First-principles data

* hexagonal ZrSiC2 in P6_3mc, (10-10) surface plane, 14.2 Å thick film: PBE ionization energy 3.2 eV
* ZrSiN2F2, (010)-cut slab, thickness ≈ 7 Å, indices referred to the ordered cell: r²SCAN ionization energy 6.2 eV
* rhombohedral Sn2CGe in R3m, (11-20) surface plane, 3.9 Å thick film: PBEsol ionization energy 4.6 eV
* diamond cubic Si in Fd-3m, (110) surface, 15.4 Å film, hydrogen-capped: HSE06@PBE ionization energy 5.0 eV
* rhombohedral Cd3Zn2S3Se2 in R3m, (11-20) surface plane, 6.1 Å thick film: LDA ionization energy 6.1 eV
* LiInO2 in I41/amd, (001) surface, 4.8 Å film: HSE06@PBE ionization energy 6.5 eV
* monoclinic BiGaO3 in C2/m, (001) surface plane, 20.7 Å thick film: PBE ionization energy 5.0 eV
* monoclinic SnGeSb4Te8 in P2/m, 2D form, 2L: LDA ionization energy 4.7 eV
* Ge3Si in P3m1, (11-20) surface, 7.9 Å film, hydrogen-capped: PBEsol ionization energy 4.7 eV
* rhombohedral SbAsI6 in R3, 2D form, 1L: PBE0@PBE ionization energy 6.8 eV
* trigonal MgZn3S2Se2 in P3m1, (11-20) surface plane, 4.0 Å thick film: PBE ionization energy 6.1 eV
* monoclinic Pb3Sn2S5 in C2/m, (010) surface plane, 4.2 Å thick film: PBE ionization energy 4.8 eV
* tiemannite (HgSe), (110) surface plane, 6.6 Å thick film: PBE+D3(BJ) ionization energy 5.4 eV [measured: HgSe (F-43m): ionisation energy = 5.8 eV (photoelectric threshold)]
* tetradymite-type Sb2SeTe2 in R-3m, sheet, 3 layers: rVV10 ionization energy 5.0 eV
* trigonal InAlPAs in P3m1, (11-20) surface plane, 8.2 Å thick film: PBE+D3(BJ) ionization energy 5.4 eV
* rutile-type ZrO2 in P4_2/mnm, (100) surface plane, 9.8 Å thick film: PBEsol ionization energy 7.4 eV